Relaxed structures from a DFT study of these cases:
- N on Si's site with added H near the interface of SiO2 on Si(001) (model 3)
- N on Si's site near the interface of SiO2 on Si(001) (model 3)

They can include metastable forms and reference structures, such as a clean host or a free molecule. Learned potentials proposed many of the starting structures, and made any amorphous part.

A periodic cell (H7NO69Si132, charge -2, net moment 1 μB), relaxed in r2SCAN:
209
Lattice="10.8886 0 0 0 10.8886 0 0.5359 0.1607 30.0152" pbc="T T T"
O 8.356 2.666 0.249
O 2.844 8.157 0.151
Si 1.693 7.074 0.65
Si 4.437 4.095 0.675
Si 3.956 9.276 0.663
Si 1.335 1.251 0.758
Si 7.278 1.542 0.811
Si 7.499 7.34 0.812
Si 9.169 9.069 0.778
Si 9.471 3.725 0.864
Si 2.851 5.38 1.877
Si 8.372 5.468 1.994
Si 0.118 8.175 1.995
Si 5.609 8.172 1.958
Si 2.863 10.872 2.006
Si 5.715 2.747 2.085
Si 8.322 10.804 2.116
Si 0.074 2.563 2.2
Si 4.268 1.346 3.349
Si 1.53 4.03 3.337
Si 4.259 6.725 3.287
Si 7.037 4.114 3.439
Si 9.756 6.742 3.401
Si 1.493 9.514 3.383
Si 6.874 9.516 3.43
Si 9.66 1.211 3.542
Si 2.895 2.69 4.698
Si 0.203 5.371 4.742
Si 5.594 5.421 4.732
Si 2.891 8.099 4.654
Si 8.312 8.113 4.685
Si 8.336 2.674 4.782
Si 0.175 10.792 4.832
Si 5.567 10.88 4.773
Si 1.547 1.321 6.094
Si 6.962 1.315 6.13
Si 4.247 4.042 6.085
Si 9.742 4.003 6.115
Si 1.558 6.747 6.076
Si 6.971 6.767 6.089
Si 9.663 9.425 6.114
Si 4.216 9.465 6.073
Si 5.606 2.686 7.438
Si 8.343 5.369 7.408
Si 0.16 8.074 7.427
Si 5.594 8.122 7.43
Si 2.876 10.827 7.433
Si 0.206 2.652 7.479
Si 2.896 5.392 7.452
Si 8.321 10.799 7.463
Si 4.254 1.307 8.767
Si 9.704 1.276 8.805
Si 1.581 4.008 8.845
Si 6.988 4.027 8.789
Si 9.711 6.692 8.783
Si 4.241 6.77 8.815
Si 6.956 9.427 8.835
Si 1.505 9.459 8.779
Si 8.339 2.647 10.133
Si 5.622 5.394 10.113
Si 11.066 5.353 10.144
Si 8.313 7.982 10.144
Si 5.577 10.84 10.109
Si 11.055 10.795 10.149
Si 2.994 2.667 10.194
Si 2.854 8.133 10.163
Si 9.663 9.372 11.433
Si 1.586 1.282 11.461
Si 6.922 1.299 11.465
Si 9.701 4.007 11.504
Si 1.53 6.704 11.514
Si 4.219 9.533 11.499
Si 4.405 4.042 11.581
Si 6.966 6.615 11.589
Si 8.255 10.727 12.693
Si 0.234 2.641 12.768
Si 10.926 7.972 12.808
Si 5.605 8.145 12.766
Si 2.984 5.403 12.862
Si 2.918 10.911 12.911
Si 5.897 2.804 12.968
Si 8.18 5.058 12.967
N 7.308 3.658 13.774
Si 9.651 1.209 13.907
Si 1.431 9.391 14.07
Si 1.565 4.053 14.151
Si 4.283 6.892 14.199
Si 6.871 9.505 14.181
Si 4.286 1.518 14.33
Si 9.514 6.649 14.277
Si 8.243 2.69 14.994
Si 10.888 10.709 15.311
H 6.641 5.038 15.442
Si 11.064 5.383 15.497
Si 2.797 8.159 15.494
Si 8.21 8.187 15.6
Si 5.542 10.894 15.589
Si 3.015 3.047 15.728
Si 5.614 6.001 15.909
O 1.016 0.848 16.094
Si 9.888 3.625 16.458
Si 7.21 1.282 16.651
Si 1.689 6.586 16.847
Si 3.951 9.674 16.847
Si 9.332 9.822 16.792
Si 4.088 4.708 16.972
Si 0.661 2.059 17.106
O 8.357 0.216 17.197
O 2.161 2.705 17.161
Si 6.866 7.352 17.355
O 2.823 5.611 17.532
H 3.03 10.646 17.5
H 9.323 4.007 17.77
O 6.764 2.201 17.94
O 0.939 7.359 18.074
O 9.821 9.112 18.211
O 4.87 4.051 18.255
Si 5.329 8.711 18.427
O 11.044 1.385 18.497
Si 6.263 3.461 18.814
O 7.442 4.579 18.926
O 9.496 6.503 18.907
Si 10.502 7.785 18.869
Si 7.913 6.132 19.136
O 5.895 9.993 19.308
O 4.745 7.653 19.57
Si 10.856 1.341 20.088
O 5.906 2.974 20.309
O 10.97 8.205 20.367
O 9.283 1.304 20.538
O 0.68 2.662 20.659
O 0.627 10.848 20.653
O 7.738 6.406 20.753
Si 5.599 10.485 20.819
O 4.541 0.81 20.913
O 3.288 3.089 20.947
Si 4.709 2.391 21.216
Si 4.571 7.727 21.177
Si 10.871 9.51 21.311
O 6.986 0.138 21.43
O 1.58 5.028 21.41
Si 1.806 3.409 21.531
O 3.044 7.325 21.525
Si 8.561 0.344 21.638
O 4.962 9.236 21.644
O 9.293 9.789 21.584
O 5.516 6.701 21.992
Si 7.026 6.161 22.187
Si 2.315 6.132 22.336
O 7.012 4.594 22.631
O 5.188 2.633 22.746
O 0.736 9.231 22.707
O 1.593 2.846 23.03
O 8.764 0.984 23.101
O 3.44 5.295 23.144
O 1.304 6.769 23.415
O 7.725 6.996 23.39
Si 6.209 3.556 23.596
H 2.042 3.254 23.778
Si 0.654 8.162 23.914
O 10.017 7.857 24.277
O 7.185 2.583 24.439
Si 8.073 1.229 24.534
O 5.356 4.43 24.659
Si 3.911 5.144 24.673
Si 8.603 7.263 24.727
O 7.162 10.821 24.94
O 1.411 8.744 25.198
O 2.766 4.189 25.323
O 4.014 6.594 25.358
O 8.799 5.861 25.529
O 9.286 1.459 25.574
O 7.942 8.386 25.696
O 5.425 8.836 25.758
H 2.877 10.66 25.924
Si 6.868 9.574 25.953
O 0.758 2.679 26.169
Si 2.148 9.493 26.432
Si 4.518 7.673 26.46
Si 2.035 3.562 26.63
Si 10.154 2.248 26.684
O 9.371 3.64 26.996
Si 8.987 5.221 27.014
O 3.212 8.419 27.06
O 3.117 2.619 27.364
O 5.285 4.147 27.425
O 6.93 10.194 27.447
O 1.05 9.981 27.509
O 1.611 4.793 27.569
O 5.362 6.83 27.564
O 5.368 1.432 27.757
O 7.583 5.388 27.781
O 10.184 6.043 27.755
O 10.348 1.205 27.909
Si 4.574 2.812 28.043
Si 6.011 5.441 28.118
Si 6.149 0.226 28.535
Si 0.587 5.511 28.601
Si 11.029 10.773 28.598
O 9.941 9.741 29.209
O 1.41 6.69 29.325
O 5.102 10.167 29.323
H 7.742 7.249 29.394
O 7.214 0.928 29.508
O 4.447 3.104 29.623
O 10.933 4.397 29.621
O 5.793 5.332 29.72
H 2.413 2.373 29.811
O 1.026 0.332 29.858

A periodic cell (H7NO69Si132, charge -2, net moment 1 μB), relaxed in r2SCAN:
209
Lattice="10.8886 0 0 0 10.8886 0 0.5359 0.1607 30.0152" pbc="T T T"
O 2.839 8.161 0.153
O 8.351 2.67 0.251
Si 1.688 7.077 0.648
Si 4.432 4.097 0.672
Si 3.953 9.281 0.662
Si 1.327 1.256 0.756
Si 7.274 1.545 0.811
Si 7.492 7.345 0.812
Si 9.165 9.074 0.779
Si 9.464 3.731 0.866
Si 2.847 5.383 1.876
Si 8.364 5.475 1.996
Si 0.115 8.179 1.996
Si 5.604 8.177 1.961
Si 2.858 10.879 2.004
Si 5.709 2.751 2.084
Si 8.318 10.81 2.119
Si 0.069 2.569 2.201
Si 4.262 1.352 3.349
Si 1.524 4.037 3.338
Si 4.252 6.73 3.289
Si 7.027 4.123 3.44
Si 9.751 6.748 3.403
Si 1.487 9.522 3.383
Si 6.869 9.523 3.433
Si 9.655 1.217 3.546
Si 2.89 2.697 4.699
Si 0.199 5.379 4.743
Si 5.587 5.429 4.737
Si 2.884 8.107 4.654
Si 8.308 8.12 4.688
Si 8.329 2.684 4.779
Si 0.171 10.799 4.835
Si 5.561 10.887 4.774
Si 1.543 1.329 6.097
Si 6.956 1.327 6.128
Si 4.239 4.049 6.09
Si 9.733 4.013 6.112
Si 1.552 6.756 6.078
Si 6.965 6.778 6.093
Si 9.658 9.432 6.117
Si 4.21 9.473 6.075
Si 5.599 2.694 7.44
Si 8.338 5.379 7.409
Si 0.155 8.083 7.431
Si 5.589 8.135 7.433
Si 2.872 10.835 7.436
Si 0.197 2.664 7.474
Si 2.888 5.402 7.455
Si 8.313 10.812 7.459
Si 4.246 1.32 8.773
Si 9.701 1.284 8.801
Si 1.561 4.023 8.843
Si 6.982 4.037 8.788
Si 9.701 6.705 8.787
Si 4.239 6.777 8.817
Si 1.504 9.466 8.783
Si 6.947 9.451 8.835
Si 8.338 2.657 10.127
Si 5.621 5.401 10.121
Si 8.304 8.009 10.137
Si 5.566 10.857 10.126
Si 2.976 2.682 10.187
Si 11.055 5.369 10.155
Si 2.855 8.139 10.167
Si 11.053 10.807 10.151
Si 9.663 9.382 11.435
Si 1.584 1.292 11.463
Si 6.942 1.306 11.472
Si 9.701 3.997 11.51
Si 1.536 6.71 11.521
Si 4.218 9.531 11.514
Si 4.378 4.056 11.575
Si 6.956 6.653 11.583
Si 8.254 10.726 12.709
Si 0.244 2.653 12.783
Si 10.938 7.989 12.812
Si 5.582 8.138 12.801
Si 5.812 2.755 12.944
Si 8.241 5.159 12.942
Si 2.991 5.428 12.887
Si 2.905 10.911 12.919
Si 9.649 1.224 13.904
N 7.243 3.736 13.885
Si 1.418 9.408 14.085
Si 1.578 4.057 14.167
Si 6.877 9.497 14.195
Si 9.546 6.688 14.301
Si 4.3 6.873 14.269
Si 4.262 1.497 14.352
H 6.704 4.372 14.58
Si 8.298 2.66 15.084
Si 10.878 10.728 15.329
Si 11.084 5.393 15.514
Si 2.794 8.179 15.495
Si 8.211 8.186 15.629
Si 5.548 10.887 15.601
Si 3.042 3.068 15.755
Si 5.775 5.825 15.758
O 1.027 0.862 16.087
Si 9.936 3.634 16.505
Si 7.212 1.258 16.695
Si 9.337 9.816 16.819
Si 4.171 4.756 16.923
Si 1.724 6.596 16.857
Si 3.968 9.658 16.861
Si 0.701 2.058 17.127
O 2.2 2.696 17.181
O 8.347 0.188 17.252
Si 6.84 7.251 17.301
O 2.88 5.63 17.499
H 3.067 10.639 17.532
H 9.36 3.995 17.816
O 6.751 2.188 17.961
O 0.966 7.332 18.103
O 4.899 4.099 18.247
O 9.861 9.101 18.22
Si 5.356 8.652 18.41
O 11.076 1.36 18.503
Si 6.269 3.474 18.815
O 7.482 4.551 18.945
O 9.507 6.496 18.913
Si 10.524 7.768 18.884
Si 7.921 6.118 19.123
O 5.918 9.945 19.29
O 4.754 7.618 19.565
Si 10.866 1.322 20.092
O 5.895 2.99 20.308
O 10.984 8.188 20.384
O 9.289 1.28 20.525
O 0.674 2.65 20.666
O 7.726 6.408 20.739
O 0.638 10.834 20.666
Si 5.609 10.462 20.79
O 4.56 0.797 20.873
O 3.281 3.062 20.956
Si 4.711 2.375 21.206
Si 4.572 7.713 21.169
Si 10.88 9.496 21.322
O 6.992 0.116 21.412
O 1.581 5.014 21.408
Si 1.802 3.395 21.536
O 3.043 7.314 21.519
Si 8.563 0.325 21.628
O 4.956 9.227 21.625
O 9.301 9.773 21.589
O 5.513 6.696 22
Si 7.025 6.154 22.176
Si 2.316 6.12 22.331
O 7.009 4.586 22.621
O 5.195 2.607 22.739
O 0.74 9.223 22.723
O 1.584 2.841 23.038
O 8.76 0.974 23.089
O 3.44 5.283 23.14
O 1.308 6.756 23.415
O 7.731 6.984 23.381
Si 6.209 3.543 23.583
H 2.038 3.25 23.783
Si 0.657 8.145 23.92
O 10.019 7.838 24.283
O 7.191 2.578 24.432
Si 8.077 1.224 24.524
O 5.353 4.412 24.65
Si 3.915 5.136 24.667
Si 8.599 7.252 24.721
O 7.167 10.818 24.939
O 1.408 8.722 25.21
O 2.766 4.191 25.326
O 4.025 6.587 25.352
O 8.786 5.851 25.528
O 9.293 1.456 25.561
O 7.939 8.379 25.688
O 5.425 8.837 25.756
Si 6.87 9.57 25.949
H 2.872 10.647 25.923
O 0.761 2.679 26.169
Si 2.149 9.479 26.435
Si 4.524 7.668 26.455
Si 2.038 3.56 26.63
Si 10.156 2.243 26.675
O 9.371 3.632 26.994
Si 8.986 5.213 27.011
O 3.217 8.408 27.062
O 3.12 2.615 27.361
O 5.289 4.145 27.425
O 6.932 10.189 27.445
O 1.056 9.97 27.518
O 1.616 4.786 27.578
O 5.372 6.827 27.558
O 10.187 6.037 27.746
O 5.371 1.431 27.757
O 7.589 5.38 27.793
O 10.348 1.197 27.9
Si 4.576 2.81 28.041
Si 6.014 5.439 28.117
Si 6.151 0.223 28.532
Si 0.587 5.511 28.599
Si 11.028 10.769 28.595
O 9.938 9.741 29.211
O 1.405 6.694 29.324
O 5.102 10.167 29.323
H 7.735 7.255 29.394
O 7.214 0.924 29.509
O 4.444 3.104 29.621
O 10.928 4.404 29.625
O 5.788 5.335 29.718
H 2.405 2.377 29.807
O 1.019 0.334 29.859

A periodic cell (H7NO69Si132, charge -2, net moment 1 μB), relaxed in r2SCAN:
209
Lattice="10.8886 0 0 0 10.8886 0 0.5359 0.1607 30.0152" pbc="T T T"
O 2.81 8.168 0.164
O 8.314 2.681 0.26
Si 4.404 4.091 0.669
Si 1.663 7.078 0.653
Si 3.924 9.288 0.67
Si 1.297 1.264 0.769
Si 7.241 1.55 0.816
Si 7.462 7.357 0.821
Si 9.14 9.086 0.784
Si 9.434 3.738 0.872
Si 2.818 5.383 1.88
Si 8.334 5.484 2.005
Si 0.084 8.183 2.001
Si 5.57 8.183 1.975
Si 2.824 10.885 2.017
Si 5.668 2.748 2.09
Si 8.282 10.817 2.128
Si 10.91 2.566 2.218
Si 1.483 4.044 3.346
Si 4.213 6.733 3.302
Si 4.221 1.358 3.367
Si 6.98 4.129 3.438
Si 9.716 6.763 3.415
Si 1.448 9.529 3.393
Si 6.832 9.533 3.448
Si 9.6 1.229 3.568
Si 2.844 2.705 4.716
Si 5.547 5.43 4.749
Si 2.841 8.111 4.669
Si 8.272 8.133 4.708
Si 8.26 2.694 4.801
Si 0.16 5.392 4.759
Si 0.123 10.805 4.846
Si 5.518 10.893 4.795
Si 1.484 1.342 6.11
Si 9.662 4.038 6.113
Si 4.197 4.053 6.108
Si 1.514 6.77 6.108
Si 6.926 6.782 6.102
Si 9.615 9.449 6.146
Si 4.164 9.475 6.092
Si 6.89 1.337 6.169
Si 8.288 5.398 7.446
Si 5.55 8.132 7.449
Si 2.814 10.842 7.447
Si 5.525 2.698 7.498
Si 10.998 2.681 7.471
Si 2.86 5.412 7.484
Si 10.996 8.095 7.47
Si 8.265 10.829 7.5
Si 4.14 1.32 8.823
Si 9.625 1.333 8.846
Si 1.467 4.043 8.818
Si 6.93 4.05 8.827
Si 9.647 6.73 8.836
Si 1.455 9.491 8.817
Si 4.226 6.78 8.86
Si 6.901 9.442 8.86
Si 5.508 10.843 10.138
Si 2.772 2.671 10.195
Si 8.27 2.703 10.217
Si 5.603 5.398 10.209
Si 11.017 5.384 10.192
Si 8.255 8.022 10.217
Si 2.829 8.153 10.182
Si 10.986 10.847 10.179
Si 6.832 1.313 11.496
Si 4.18 4.039 11.491
Si 1.507 6.749 11.537
Si 9.611 9.458 11.481
Si 1.415 1.315 11.597
Si 9.67 4.052 11.591
Si 4.182 9.523 11.555
Si 6.98 6.626 11.702
Si 5.562 8.119 12.838
Si 10.981 8.117 12.817
Si 8.17 10.782 12.766
Si 5.43 2.629 12.864
Si 2.936 5.438 12.89
Si 2.832 10.903 12.944
Si 10.936 2.669 12.981
Si 8.406 5.267 13.163
H 6.308 3.558 13.651
Si 1.433 9.459 14.143
Si 9.329 1.3 14.173
Si 1.555 4.077 14.196
Si 6.853 9.478 14.226
Si 4.354 6.785 14.289
Si 9.72 6.853 14.33
Si 4.111 1.416 14.4
N 8.104 2.106 15.206
Si 8.033 3.924 15.216
Si 10.836 10.79 15.329
Si 0.374 5.559 15.538
Si 2.907 8.232 15.483
Si 8.261 8.207 15.638
Si 5.583 10.934 15.599
Si 6.008 5.601 15.657
Si 2.995 3.06 15.783
O 0.929 1.026 16.026
Si 7.363 1.249 16.547
Si 10.006 3.983 16.62
Si 9.406 9.807 16.845
Si 4.3 4.682 16.869
Si 1.911 6.672 16.87
Si 4.059 9.691 16.875
Si 0.61 2.185 17.112
O 8.382 0.161 17.248
O 2.136 2.772 17.216
Si 6.917 7.146 17.261
O 3.13 5.718 17.429
H 3.121 10.62 17.574
O 6.983 2.332 17.716
H 9.716 4.346 18.019
O 5.016 4.067 18.218
O 1.102 7.301 18.151
O 9.971 9.087 18.226
Si 5.412 8.569 18.372
O 10.986 1.413 18.456
Si 6.413 3.45 18.736
Si 10.645 7.764 18.9
O 7.58 4.547 19.012
O 9.591 6.53 18.974
Si 8.011 6.122 19.144
O 6.032 9.833 19.267
O 4.781 7.56 19.531
Si 10.881 1.342 20.055
O 6.016 2.81 20.165
O 11.102 8.197 20.398
O 9.322 1.308 20.554
O 0.752 2.645 20.603
O 0.672 10.853 20.613
Si 5.673 10.396 20.741
O 4.604 0.722 20.792
O 3.379 3.041 20.829
O 7.773 6.44 20.752
Si 4.791 2.307 21.084
Si 4.599 7.671 21.133
O 1.655 4.987 21.347
Si 10.939 9.519 21.301
Si 1.91 3.371 21.448
O 7.031 10.975 21.386
O 3.065 7.311 21.493
O 9.35 9.767 21.535
Si 8.599 0.309 21.615
O 5.013 9.176 21.59
O 5.519 6.636 21.965
Si 7.043 6.144 22.165
Si 2.324 6.118 22.29
O 5.257 2.58 22.618
O 7.045 4.569 22.591
O 0.761 9.271 22.732
O 1.734 2.788 22.947
O 8.781 0.911 23.099
O 3.428 5.295 23.138
O 1.273 6.759 23.331
O 7.695 6.977 23.399
Si 6.224 3.512 23.518
H 2.146 3.219 23.701
Si 0.646 8.143 23.883
O 10.001 7.845 24.233
O 7.192 2.55 24.384
Si 8.076 1.199 24.513
O 5.339 4.351 24.589
Si 3.923 5.116 24.651
Si 8.595 7.255 24.715
O 7.156 10.809 24.95
O 1.39 8.659 25.206
O 2.766 4.188 25.322
O 4.065 6.555 25.352
O 8.798 5.858 25.528
O 9.279 1.453 25.562
O 7.948 8.379 25.698
O 5.425 8.822 25.764
H 2.837 10.611 25.893
Si 6.867 9.561 25.959
O 0.748 2.68 26.149
Si 2.124 9.442 26.419
Si 4.524 7.651 26.456
Si 2.025 3.559 26.618
Si 10.148 2.242 26.667
O 9.365 3.632 26.994
Si 8.979 5.213 27.01
O 3.205 8.383 27.047
O 3.101 2.611 27.357
O 5.275 4.142 27.418
O 1.035 9.942 27.507
O 6.916 10.18 27.457
O 1.595 4.776 27.577
O 5.36 6.825 27.579
O 5.353 1.426 27.754
O 7.577 5.376 27.785
O 10.171 6.036 27.759
O 10.35 1.195 27.891
Si 4.558 2.807 28.033
Si 6.003 5.431 28.12
Si 6.13 0.22 28.535
Si 0.572 5.503 28.603
Si 11.027 10.766 28.585
O 9.929 9.757 29.221
O 1.391 6.686 29.327
O 5.079 10.173 29.333
H 7.701 7.263 29.404
O 7.19 0.927 29.513
O 4.421 3.102 29.613
O 10.91 4.402 29.637
O 5.779 5.319 29.722
O 1.038 0.341 29.832
H 2.378 2.421 29.857

A periodic cell (H7NO69Si132), relaxed in HSE06:
209
Lattice="10.8886 0 0 0 10.8886 0 0.5359 0.1607 30.0152" pbc="T T T"
O 2.848 8.146 0.183
O 8.347 2.669 0.279
Si 4.431 4.1 0.648
Si 1.693 7.061 0.637
Si 1.321 1.231 0.735
Si 3.961 9.272 0.657
Si 7.271 1.533 0.796
Si 7.494 7.333 0.804
Si 9.173 9.069 0.764
Si 9.466 3.732 0.858
Si 2.857 5.381 1.88
Si 8.358 5.468 2.001
Si 0.12 8.165 1.989
Si 5.611 8.162 1.962
Si 2.85 10.863 2.002
Si 5.699 2.739 2.068
Si 8.322 10.804 2.112
Si 0.082 2.568 2.189
Si 4.261 1.338 3.337
Si 1.529 4.034 3.333
Si 4.261 6.718 3.289
Si 7.021 4.103 3.427
Si 9.752 6.738 3.393
Si 1.487 9.507 3.377
Si 6.876 9.514 3.423
Si 9.669 1.21 3.528
Si 2.893 2.684 4.7
Si 0.2 5.374 4.745
Si 5.593 5.41 4.737
Si 2.887 8.095 4.662
Si 8.311 8.108 4.696
Si 8.336 2.667 4.781
Si 0.174 10.789 4.832
Si 5.566 10.877 4.77
Si 1.546 1.316 6.093
Si 6.959 1.311 6.127
Si 4.245 4.034 6.086
Si 9.736 4.005 6.11
Si 1.552 6.746 6.08
Si 6.968 6.757 6.087
Si 9.663 9.425 6.115
Si 4.215 9.465 6.071
Si 5.604 2.681 7.447
Si 8.339 5.366 7.419
Si 0.157 8.075 7.441
Si 5.592 8.116 7.433
Si 2.874 10.827 7.442
Si 0.204 2.65 7.481
Si 2.892 5.389 7.458
Si 8.318 10.798 7.471
Si 4.252 1.305 8.775
Si 9.7 1.279 8.804
Si 1.579 4.003 8.847
Si 6.982 4.025 8.797
Si 9.706 6.691 8.79
Si 4.235 6.77 8.816
Si 6.954 9.42 8.834
Si 1.502 9.46 8.786
Si 8.336 2.643 10.145
Si 5.614 5.397 10.132
Si 5.578 10.832 10.122
Si 2.986 2.663 10.21
Si 11.067 5.351 10.16
Si 8.308 7.982 10.16
Si 2.851 8.13 10.175
Si 11.051 10.799 10.163
Si 9.662 9.371 11.443
Si 1.58 1.281 11.477
Si 6.932 1.286 11.472
Si 9.699 3.999 11.513
Si 1.53 6.703 11.524
Si 4.218 9.524 11.509
Si 4.392 4.044 11.594
Si 6.955 6.624 11.603
Si 8.254 10.718 12.721
Si 11.116 2.637 12.789
Si 10.922 7.968 12.831
Si 5.592 8.144 12.795
Si 2.972 5.407 12.889
Si 2.916 10.91 12.932
Si 5.906 2.794 12.983
Si 8.175 5.05 12.991
N 7.308 3.649 13.781
Si 9.643 1.212 13.927
Si 1.421 9.398 14.092
Si 1.548 4.052 14.165
Si 4.252 6.913 14.224
Si 6.865 9.499 14.204
Si 4.287 1.512 14.347
Si 9.501 6.647 14.297
Si 8.233 2.686 15.017
Si 10.879 10.715 15.333
H 6.604 5.081 15.351
Si 11.054 5.381 15.511
Si 2.775 8.171 15.524
Si 8.192 8.173 15.62
Si 5.532 10.885 15.608
Si 3.003 3.044 15.737
Si 5.6 6.017 15.91
O 1.006 0.846 16.111
Si 9.887 3.622 16.468
Si 7.199 1.271 16.672
Si 9.324 9.81 16.8
Si 1.679 6.58 16.867
Si 3.946 9.673 16.871
Si 4.087 4.704 16.969
Si 0.659 2.056 17.128
O 8.35 0.203 17.18
O 2.156 2.704 17.157
Si 6.854 7.338 17.376
O 2.819 5.602 17.516
H 3.027 10.657 17.503
H 9.306 4.014 17.766
O 6.76 2.192 17.945
O 0.925 7.342 18.083
O 4.881 4.04 18.225
O 9.819 9.092 18.196
O 11.029 1.398 18.509
Si 5.327 8.71 18.451
Si 6.261 3.455 18.819
O 7.443 4.568 18.903
O 9.485 6.503 18.91
Si 10.495 7.779 18.886
Si 7.913 6.112 19.154
O 5.888 9.998 19.304
O 4.749 7.652 19.578
Si 10.851 1.352 20.107
O 5.886 2.989 20.306
O 10.963 8.221 20.366
O 9.282 1.317 20.552
O 0.68 2.676 20.652
O 0.624 10.857 20.653
O 7.728 6.375 20.757
Si 5.595 10.493 20.819
O 4.54 0.817 20.895
O 3.279 3.09 20.96
Si 4.698 2.392 21.22
Si 4.572 7.734 21.19
Si 10.867 9.524 21.316
O 6.986 0.14 21.414
O 1.577 5.033 21.42
Si 1.797 3.415 21.539
O 3.049 7.323 21.522
Si 8.556 0.349 21.641
O 4.954 9.248 21.637
O 9.29 9.8 21.578
O 5.529 6.725 22.002
Si 7.025 6.157 22.202
Si 2.315 6.139 22.339
O 5.191 2.619 22.743
O 6.99 4.596 22.651
O 0.725 9.238 22.709
O 1.571 2.846 23.03
O 8.746 0.978 23.107
O 3.439 5.303 23.146
O 1.314 6.786 23.417
O 7.749 6.988 23.387
Si 6.195 3.546 23.603
H 2.011 3.251 23.781
Si 0.657 8.171 23.916
O 10.028 7.854 24.297
O 7.173 2.579 24.446
Si 8.06 1.228 24.537
O 5.327 4.399 24.669
Si 3.898 5.138 24.671
Si 8.612 7.264 24.727
O 7.154 10.824 24.954
O 1.411 8.766 25.196
O 2.739 4.199 25.319
O 4.02 6.579 25.366
O 8.797 5.865 25.54
O 9.274 1.462 25.575
O 7.94 8.386 25.687
O 5.425 8.826 25.762
Si 6.864 9.567 25.946
H 2.882 10.671 25.946
O 0.752 2.67 26.179
Si 2.154 9.494 26.429
Si 4.517 7.665 26.455
Si 2.028 3.556 26.62
Si 10.146 2.244 26.676
O 9.373 3.637 27.008
Si 8.987 5.216 27.011
O 3.212 8.413 27.056
O 3.12 2.623 27.351
O 5.305 4.136 27.437
O 6.918 10.181 27.447
O 1.063 9.969 27.528
O 1.611 4.771 27.586
O 5.357 6.823 27.568
O 5.36 1.431 27.784
O 7.592 5.392 27.798
O 10.182 6.033 27.765
O 10.34 1.192 27.903
Si 4.569 2.814 28.035
Si 6.016 5.441 28.108
Si 6.149 0.218 28.526
Si 0.587 5.502 28.591
Si 11.019 10.762 28.581
O 9.934 9.726 29.207
O 1.411 6.675 29.331
O 5.114 10.167 29.343
H 7.75 7.242 29.389
O 7.218 0.909 29.509
O 4.414 3.119 29.617
O 10.935 4.411 29.642
O 5.793 5.335 29.717
H 2.429 2.324 29.782
O 0.98 0.318 29.877
